Compound  Case  Theory  Remark  Result
reaction RuF5* → RuF4* + F* on Al-terminated RuAl(100) precovered with 11.2 F per nm²  1.07 nm² surface supercell  rev-vdW-DF2  this method missed its lab check on clean surfaces' barriers; the surface itself rearranges; the layer rearranges into a higher form than its reference, and a lower one may exist  forward barrier E$_{a}$,fwd, referenced to the adsorbed reactant 0.70 eV; reverse activation energy relative to the separately adsorbed products 1.98 eV; transition-state energy relative to that on the clean surface, both referenced to the gas phase 3.84 eV
interstitial O defect in the near-interface region of model 2 of the SiO$_{2}$/Si(001) stack  2.4 Å into the Si from interface 1, bonded to 2 Si at charge 0  DFT-r2SCAN  one site in one model; shallow levels aren't counted  stable defect charge state q from VBM to CBM of Si 0.00 e
α-cristobalite SiO2(101) with 4.9 Si-CH3 per nm²  O atom (in O4Ru; bonded to Ru, and to C of the surface) of reacted RuO4 (turned into CH3O4Ru (with CH3 from the slab, on Si)), coverage 0.61 per nm²  r2SCAN ΔSCF on r2SCAN+rVV10 geometries  its lab check passed, but had no case like this; other products may be lower  initial-state part of BE(O 1s) − BE(substrate O 1s) 1.86 eV
CH$_{3}$CH(CH$_{3}$)N adsorbed on the (100) facet of NiAl with Al as the terminating layer  -  RPBE//rev-vdW-DF2  the same calculation in rev-vdW-DF2 missed its lab check  energy of formation from CH$_{4}$(g), NH$_{3}$(g) and H$_{2}$(g) 2.12 eV
HF adsorbed on the F-precovered (12.1 nm⁻²), Si-terminated (112) surface of tetragonal WSi$_{2}$  1.24 nm² cell  rev-vdW-DF2  the surface itself rearranges; an adsorbed state may be short-lived; the layer has a lower arrangement that the search missed; the search may have missed a lower arrangement of the layer; may include a further rebuilding of the surface  net charge of the adsorbed species by Bader analysis -0.01 e; Δφ on adsorption -0.05 eV; highest unscaled harmonic adsorbate frequency ω$_{max}$ 3688 cm^-1
bare InP(110) following iodine adsorption, 8.2 × 10¹⁴ cm⁻² I added  reaction 1/2 I2(g) → I(surface), 1.47 nm² cell  RPBE//r2SCAN+rVV10  r2SCAN+rVV10 missed its lab check on metals; a rebuilt layer, which a real surface needn't reach  mean energy change of the reaction on going from zero to this coverage -0.68 eV; mean reaction energy between 5.4 nm⁻² and this coverage -0.33 eV
pristine Ru(0001)  band of the bend of CH bonded to two C and Ru (the 7th highest in wavenumber of 7 such; 6 modes per cell) at the reacting site after the step RuCp2 → Ru(C5H5)* + C5H5*, 1.0 nm² cell  r2SCAN+rVV10  such values missed their lab check in r2SCAN+rVV10; the product may have lower forms  ν̃_harm of the band's lowest-wavenumber component 730 cm^-1; upper end of the band's harmonic frequency range 800 cm^-1
Sn_Co at the Σ11 (113)[1-10] symmetric tilt grain boundary in CaF2-type CoSi$_{2}$  substituting on the most open Co site, one solute atom per 0.94 nm²  DFT-r2SCAN  not checked against measurements  E$_{seg}$ relative to a substitutional site in bulk CoSi$_{2}$ (negative if bound) -0.62 eV
SiHBr–ScSi(010) adsorption system (scandium/silicon surface termination, Miller indices in the c < a < b setting)  -  optB88-vdW//rev-vdW-DF2  the same calculation in rev-vdW-DF2 missed its lab check; some starts fell apart, so it may be short-lived  energy of formation from SiH$_{4}$(g), HBr(g) and H$_{2}$(g) -1.65 eV
a-In-Ga-Mg-O (In:Ga:Mg = 1:1:1) containing an H_i defect  mean over sites  DD-PBE0  a learned potential made the glass; not checked against measurements; only 9 of 18 sites gave a value; a larger cell would probably lower r2SCAN's barrier at some sites  E$_{a}$,min of the single hop from H on metal to hydroxyl, q = -1 1.21 eV
hydroxylated α-Al$_{2}$O$_{3}$(1-102) surface with 4.1 terminal and 4.1 bridging OH groups per nm²  N atom (bonded to 2 C, and to Al of the surface) of intact adsorbed pyridine, coverage 0.82 per nm²  PBEsol ΔSCF on r2SCAN+rVV10 geometries  -  N 1s core ionization energy (relative to the vacuum level of the surface with no adsorbate, calibrated using one experimental peak) 404.67 eV
precursor complex in the gas-phase ligand metathesis of SiH(OCH$_{3}$)$_{3}$ with BH$_{3}$ giving SiH$_{2}$(OCH$_{3}$)$_{2}$ and BH$_{2}$OCH$_{3}$  singlet  ωB97X-D3(BJ)  -  r_Si–O (bond cleaved in the reaction) 1.70 Å; MBO(Si–O) for the bond broken during the reaction 0.89; r_B–H (bond cleaved in the reaction) 1.21 Å; MBO(B–H) for the bond broken during the reaction 0.94; Si–H distance (bond formed in the reaction) 2.71 Å; Mayer bond order of the Si–H bond formed in the reaction 0.03